Ge4SeS3 [P-1], Pd on Ge's site, an ordered alloy, on the 2i site with 2 S + 1 Se neighbours at a mean 2.48 Å | HSE06 | emission width at 300 K (hole capture at charge -2) 0.32 eV
HNMe2 adsorbed on hydroxylated α-Al2O3(0001), with 5.1 terminal OH and 5.1 bridging OH per nm², coverage 0.73 per nm², reacted: C2H8N (with H from the surface, unbound) | rev-vdW-DF2//r2SCAN+rVV10 (remark: not checked against measurements; other products may be lower) | reactive adsorption energy from the gas (negative if exothermic) -1.90 eV
O vacancy with added H near the interface of orthorhombic Hf₀.₅Zr₀.₅O₂(100) on amorphous SiO₂, 5.9 Å from interface 1, on the orthorhombic Hf₀.₅Zr₀.₅O₂ side | HSE06 (remark: one site in one model; the passivant doesn't stay bonded at the defect; its depth differs with its charge; this method missed its lab check) | isotropic Zr-91 hyperfine coupling of the atom with the most spin (charge state +2) -124.7 MHz
O-covered Pd(111) at a coverage of 22.9 O atoms/nm², starting from the clean surface, in-plane supercell area: 0.79 nm2 | r2SCAN+rVV10 (remark: a rebuilt layer, which a real surface needn't reach; its electronic state is in doubt; r2SCAN+rVV10's magnetism here may be an artefact) | number of broken back bonds in the cell 45
amorphous SiO₂ structure of typical density obtained via bond-switching moves, one Cl2 molecule, site of lowest insertion energy in one supercell, nearest atom of the unperturbed glass 3.1 Å from its center, tightest contact Cl–O 2.68 Å | r2SCAN on r2SCAN+rVV10 geometries (remark: not checked against measurements; the glass is a bond-switching model) | solution energy (from the free gas, negative if bound) -0.19 eV
amorphous InGaZnO_x (In/Ga/Zn molar ratio 5/1/6), O atom (neighbours Zn at 1.85 Å (which has 3 O), Ga at 1.85 Å (4 O), Zn at 2.00 Å (4 O), Zn at 2.40 Å (4 O); 3.93 Å from the defect) at an O vacancy (charge +2; the missing O was bonded to 1 In and 3 Zn; nearest metals Zn at 2.2 Å, In at 2.3 Å, Zn at 2.3 Å, Zn at 2.9 Å and Zn at 3.7 Å) | r2SCAN (remark: not checked against measurements; a learned potential made the glass; includes a lasting rearrangement of the glass; without the cell's charged background, about 0.2 eV higher per unit of positive charge; with the core hole its sign may differ) | initial-state O 1s binding-energy shift (relative to its element's mean in the defect-free film) 0.73 eV | initial-state O 1s binding-energy shift (relative to the same atom without the defect) 0.89 eV
MgZnO2 (Pmc21) with H on 1.56% of the O sites (6.6×10²⁰ cm⁻³), ordered alloy, periodic array of neutral dopants, site beside 2 Mg and 2 Zn, at the undoped r2SCAN lattice, site symmetry m, no spin-orbit coupling | LAK on r2SCAN geometries (remark: not checked against measurements; another form is close in energy, and other methods may prefer it) | number of free electrons per dopant 1
Si₃₀B₈O₇₂ model of borosilicate glass with four B for every 15 Si, reaction B-O + HCl → B-Cl + H-O of one molecule with one B-O bond, product structure for a typical bond of length 1.36 Å, where the B under attack has 3 O neighbors and the departing O has 1 B and 1 Si, at 143° to the bond | r2SCAN+rVV10 (remark: the glass is a bond-switching model) | Bader charge of the attacked B 2.33 e | Bader charge of the leaving O -1.45 e | Bader charge of the molecule's Cl -0.73 e | Bader charge of the transferred H 0.66 e
SiH₂OC(CH₃)(CHC(CH₃)(O))(ads) → SiHOC(CH₃)(CHC(CH₃)(O))(ads) + H(ads) on Ir(100) | RPBE//rev-vdW-DF2 (remark: the saddle is mainly another motion than the bond's breaking) | activation barrier from the adsorbed reactant 0.30 eV
carbon on the oxygen site with added hydrogen near the interface of a-Al₂O₃ on a-InGaZn₄O₇, z = 6.6 Å into amorphous InGaZn₄O₇, with z = 0 at interface 1 | r2SCAN (remark: one site in one model; includes a wider rearrangement of the stack; an unsure charge correction; the passivant doesn't stay bonded at the defect; its depth differs with its charge; not checked against measurements) | binding energy (positive if bound) relative to interstitial H 6.9 Å into the amorphous InGaZn4O7 (Fermi level at the CBM of amorphous InGaZn4O7) -0.30 eV
interstitial C near the interface of SiO2 on the polar faces of 4H-SiC (model 3), 5.0 Å into the amorphous SiO2 from interface 2, the C face, (000-1), of 4H-SiC against SiO2, bonded to 1 O + 1 Si at charge +2, bonded to 1 O + 2 Si at charge -2 | TASK (remark: one site in one model; includes a wider rearrangement of the stack; the defect moves or rebonds away from this site; the same calculation in HSE06 missed its lab check) | effective correlation energy U (charge -1) 0.79 eV
cassiterite (tin dioxide), Sn-site Zn (Zn_Sn), charge +1, spin 3/2, about Cs symmetry, nucleus: Sn with 6 O at 2.01 to 2.15 Å, 2.15 Å from the atom with the most spin, mean of 2 alike | HSE06 (remark: a lower, rearranged state exists; the isotropic part lacks core polarization) | principal ¹¹⁹Sn hyperfine value (smallest in size) 48.3 MHz | principal ¹¹⁹Sn hyperfine value (middle in size) 49.5 MHz | principal ¹¹⁹Sn hyperfine value (largest in size) 54.4 MHz
shorted capacitor of polar (Pca21) ZrO2 (001) on Ti-ended TiN(111) and under Mo(110), 8 cation planes thick, rock-salt TiN and bcc Mo strained to fit the film, abrupt single-domain model, polarization counted from cubic fluorite, at the top electrode | PBEsol with a finer k-mesh on r2SCAN+rVV10 geometries (remark: the same calculation in r2SCAN+rVV10 missed its lab check; a band edge is near the Fermi level in r2SCAN+rVV10, so carriers may spill into the film; electrons in the film probably pin an interface's barrier; includes any change in the interface's bonding) | change in the electron barrier on polarization switching (pointing away from the electrode minus toward it) -0.17 eV
platinum [No. 225], Os replacing Pt at the coherent twin interface with (111) twin plane | r2SCAN (remark: not checked against measurements; the reference site may not be converged) | segregation energy (on the site nearest the fault plane, negative if bound) -0.029 eV
ferroelectric orthorhombic hafnium oxide, Mg–Mg complex (Mg_Hf–Mg_Hf), charge -1, spin 1/2, about C1 symmetry, nucleus: Mg with 7 O at 1.95 to 2.35 Å, part of the defect, 2.06 Å from the atom with the most spin | HSE06 (remark: this charge is never the stable one; the electron may be partly the host's own; the isotropic part lacks core polarization) | principal ²⁵Mg hyperfine value (smallest in size) 0.41 MHz | principal ²⁵Mg hyperfine value (middle in size) 1.24 MHz | principal ²⁵Mg hyperfine value (largest in size) 1.35 MHz
bulk BAs (F-43m) in which C substitutes for 6.25% of the B (N_C = 2.3×10²¹ cm⁻³), neutral dopants in a periodic supercell, undoped r2SCAN lattice parameters, without SOC | HSE06 on r2SCAN geometries (remark: this method missed its lab check; the band is ill-defined at some k-points) | optical effective mass of the electrons 0.420 m_e | unscreened plasma energy 2.74 eV
interstitial H in amorphous In-Ga-Zn oxide (In:Ga:Zn = 2:1:1) | DD-PBE0 (remark: a learned potential made the glass; the activation energy is too high, to judge by measurements) | standard deviation over samples of the long-range migration barrier from the deepest site (charge +1) 0.18 eV
diamond (carbon), Al–vacancy pair (Al_C–V_C), M_tot = 0 μ_B at q = +1, M_tot = 1 μ_B at q = 0 | HISS | mass-weighted displacement ΔQ between the charge states (+1/0) 0.66 amu^½ Å | largest displacement of an atom between the charge states (+1/0) 0.10 Å
polar orthorhombic (Pca21) Hf₀.₅Zr₀.₅O₂ with Al on 6.25% of the cation sites and P on 6.25% of the cation sites, stress-free, Hf₁₄Zr₁₄Al₂P₂O₆₄ SQS supercell, one configuration | r2SCAN+rVV10 | mean static permittivity (at fixed strain) 24.2 | static permittivity along the long axis a (at fixed strain) 19.6 | static permittivity along b (at fixed strain) 24.4 | static permittivity along the polar axis c (at fixed strain) 28.7
HfO2/SiO2 on Si(110), O atom (bonded to 3 Hf at 2.02 to 2.33 Å; 2.3 Å from the defect's centre; 4.6 Å into the amorphous HfO2 from the SiO2/HfO2 interface nearest the channel's lower face) at an O vacancy (charge +1; spin moment 1 μB; 4.8 Å into the amorphous HfO2 from the SiO2/HfO2 interface nearest the channel's upper face) in a stack | HSE06 (remark: one small model of the interface) | intrinsic-atomic-orbital (IAO) charge of O (ground state) -0.79 e
rock salt AlN with Sr on 4.17% of the cation sites and Si on 4.17% of the cation sites, stress-free, one quasi-random Al44Sr2Si2N48 cell | HSE06 on r2SCAN+rVV10 geometries (remark: this method missed its lab check) | calculated band gap (counting any defect levels) 4.86 eV
an SnS-type monolayer of PbSnSSe (Sn and S above, Pb and Se below), in a form with no polar shift, on the polar form's lattice | PBEsol (remark: not checked against measurements) | energy relative to the polar form 37.07 meV per 4-atom cell
amorphous InGaZnO_x (In/Ga/Zn molar ratio 1/1/4), O atom (bonded to 4 Zn at 1.93 to 1.97 Å), no defects, quench #6 | r2SCAN with semicore states (remark: such values missed their lab check; a learned potential made the glass) | quadrupole coupling C_Q of ¹⁷O -2.49 MHz
m-zirconia, Ga–vacancy complex (Ga_Zr–V_O), charge -2, spin 1/2, on the O site with 3 Zr at a mean 2.09 Å, about C1 symmetry, nucleus: Zr with 6 O at 2.11 to 2.26 Å, with the most spin | PBEsol on HSE06 geometries (remark: not checked against measurements) | quadrupole coupling eQVzz/h of ⁹¹Zr -48.8 MHz
niobium disilicide [No. 180], freestanding 0.59-nm-diameter nanowire oriented along the [21̄1̄0] direction, 9-atom Nb₃Si₆ repeat unit | PBEsol on rescaled r2SCAN geometries (remark: partly reconstructed from the ideal cut; functionals differ widely on its moments) | largest atomic magnetic moment 0.00 μB
w-aluminum nitride, Al-site Ti (Ti_Al), M_tot = 0 μ_B at q = +1, M_tot = 1 μ_B at q = 0 | HISS (remark: such values missed their lab check) | vertical emission energy if radiative (electron capture at charge +1) 1.98 eV | vertical photoionization energy (electron release from charge 0) 3.90 eV | vertical emission energy if radiative (hole capture at charge 0) 2.72 eV | vertical photoionization energy (hole release from charge +1) 4.64 eV
wurtzite zinc oxide [No. 186], In–vacancy complex (In_Zn–V_O), M_tot = 0 μ_B at q = +3, M_tot = 1 μ_B at q = +2, metastable state at q = +2 | r2SCAN (remark: one charge is never the lowest (negative U); the pair isn't bound at some charges; one charge would lose its carrier to a band; from an extrapolated curve; such values missed their lab check) | relaxation energy (charge +2, from the geometry of charge +3) 1.24 eV
Mo substituting for Si at the Σ5 (310)[001] symmetric tilt grain boundary in fluorite NiSi2, most stable site, one solute atom per 0.92 nm² | r2SCAN | shortest Mo-Si distance from the solute 2.43 Å | shortest Mo-Ni distance from the solute 2.70 Å | Bader charge of the Mo solute 0.39 e | Voronoi volume of the Mo solute 13.0 Å³
F-terminated Ge(100)-(2×1), one F per dimer atom, etch step (*Ge)2(*GeF)GeF + Br(g) → (*Ge)2GeBrF + *GeF• (Br• breaking the Ge-Ge dimer bond), in-plane supercell area: 1.28 nm2 | HSE06-D3(BJ)//r2SCAN+rVV10 with a ωB97M-V cluster correction (remark: not checked against measurements; without the halogen atom's spin-orbit coupling) | reaction energy (from the separated reactants to the product) -1.95 eV
p(2×2)-O on Ru(0001) at a quarter monolayer in hcp hollows, gain peak (mostly the C-H stretch of CH bonded to two C and Pt) in the infrared difference spectrum (after less before, reacting groups only, field normal to the surface, 20 cm-1 line width) of the step Pt(MeCp)Me3 → Pt(MeCp)Me2* + Me*, slab model with a cell area of 1.0 nm² | r2SCAN+rVV10 (remark: such values missed their lab check in r2SCAN+rVV10; the product may have lower forms) | harmonic wavenumber 3232 cm-1
N substituting for O close to the interface between amorphous Al₂O₃ and bixbyite In₂O₃(001), 2.5 Å past interface 1 into the bixbyite In₂O₃ | HSE06 (remark: one site in one model; includes a wider rearrangement of the stack; an unsure charge correction; this method missed its lab check) | transition level above valence band of bixbyite In2O3 (+5/+4) 0.99 eV | transition level above valence band of bixbyite In2O3 (+4/0) 1.85 eV
a regular Hf-O bond near the interface of amorphous HfO2 on monolayer MoS2, 2.1 Å into the amorphous HfO2 from interface 1, total charge 0, reaction: Hf-O + HF → Hf-F + H-O | r2SCAN+rVV10 (remark: one path at one site in one model; the start was held apart, and is no minimum; a doubtful saddle; no saddle lies above both ends; only H's modes are counted; not checked against measurements) | zero-point correction to the forward barrier (with hydrogen) 0.000 eV | zero-point correction to the forward barrier (with deuterium) 0.000 eV | zero-point correction to the reverse barrier (with hydrogen) -0.073 eV | zero-point correction to the reverse barrier (with deuterium) -0.052 eV | zero-point correction to the reaction energy (with hydrogen) 0.073 eV | zero-point correction to the reaction energy (with deuterium) 0.052 eV